Computed values

crystal & space group & case & method & calculated band gap [eV] & measured \\
\hline
rocksalt cadmium oxide & - & (001)-plane biaxial strain: -0.8% & r2SCAN meta-GGA & 0.00 & unstrained CdO (Fm-3m): optical gap = 2.1 eV (mostly optical data, may exceed electronic gap) \\
triclinic tellurium monoiodide (TeI) & P$\bar{1}$ & - & HSE06@PBE & 1.31 & TeI (α, P-1): optical gap = 1.0 eV (powder, diffuse reflectance) \\
orthorhombic chromium ruthenium telluride (CrRuTe) & Cmcm & 4 GPa & HSE06+D3(BJ) & 0.00 & - \\
PbFBr & P4/nmm & - & HSE06 hybrid DFT & 3.50 & - \\
tetragonal La$_5$Cd$_2$Sn intermetallic & I4/mcm & same cell size and shape as La$_5$Zn$_2$Sn & HSE06 hybrid DFT & 0.00 & - \\
chalcopyrite copper aluminum disulfide & - & (001)-plane biaxial strain: -0.5% & HSE06 hybrid DFT & 3.22 & unstrained CuAlS2 (chalcopyrite, I-42d): band gap = 3.5 eV (298 K) \\
orthorhombic SrIrFe intermetallic & Imma & - & PBEsol+DMFT & 0.00 & - \\
orthorhombic hafnium zirconium molybdenum silicide (HfZr$_3$Mo$_2$Si$_4$) & Imma & - & HSE06 hybrid DFT & 0.00 & - \\
cubic BaSrZrMnO$_6$ & F$\bar{4}$3m & up-up-down magnetic order & DFT (PBEsol) & 1.52 & - \\
TaTi & P4/nmm & +3% biaxial strain in the (100) plane & SCAN & 0.00 & - \\
orthorhombic hafnium titanium nitride (HfTi$_4$N$_5$) & Immm & -0.5% [010] uniaxial strain & rev-vdW-DF2 & 0.00 & - \\
monoclinic lead copper fluoride (PbCuF$_4$) & C2/m & - & LAK & 2.09 & - \\
monoclinic ZrSn$_3$SSe$_7$ & Cm & - & HSE06 hybrid DFT & 0.45 & - \\
KAgCl3 & R-3c & started as R3c & HSE06 hybrid DFT & 0.00 & - \\
tetragonal YHfPt$_2$ intermetallic & P4/mmm & - & rev-vdW-DF2 & 0.00 & - \\
tetragonal Ba$_4$CuAgSc$_2$O$_8$ & I4/mmm & - & DFT (PBEsol) & 0.00 & - \\
tetragonal La$_3$Ni$_2$N$_3$P$_2$ & I4/mmm & - & HSE06 hybrid DFT & 0.00 & - \\
rhombohedral Sc$_2$Rh$_4$ZnIn intermetallic & R$\bar{3}$m & - & MS-B86bl & 0.00 & - \\
tetragonal Mo$_8$Ru intermetallic & I4/mmm & - & DFT-LDA & 0.00 & - \\
orthorhombic titanium tin telluride (TiSnTe$_4$) & Cmc2$_1$ & - & rev-vdW-DF2 & 0.00 & - \\
tetragonal iron silver oxide (FeAgO$_4$) & I$\bar{4}$ & - & PBEsol+DMFT & 0.00 & - \\
Mn2FePtNi2 & P3m1 & - & SCAN & 0.00 & - \\
PbHfS3 & R-3 & +2.25% shear strain between [11-20] and [0001] & BLYP & 1.25 & - \\
orthorhombic Ru$_2$Cu$_7$ intermetallic & Immm & - & DFT (PBEsol) & 0.00 & - \\